Simulation summary

## amorphous W55Mo45
DFT (r2SCAN) results
remark: a learned potential made the glass; some cells are partly ordered
density: 14.7 g/cm³

## amorphous 71.4SiO2-18.7ZnO-5.5Al2O3-4.4B2O3 (mol%)
r2SCAN+rVV10 results
remark: a learned potential made the glass
density: 2.600 g/cm³
Young's modulus: 60.061 GPa
mean coordination of the cations: 3.877
mean bond length: 1.680 Å
formation energy: -2.757 eV/atom

## amorphous As42Te58
r2SCAN+rVV10 results
remark: a learned potential made the glass
density: 5.41 g/cm³

## amorphous Ge38S53.3Te8.7
a learned potential results
density: 3.312 g/cm³
number density: 35.763 atoms/nm³
mean coordination: 2.743